First-principles data

Compound, Symmetry, Functional, Formation energy [eV per atom]
Mg8ZnIr7F48, R-3, r²SCAN, -2.5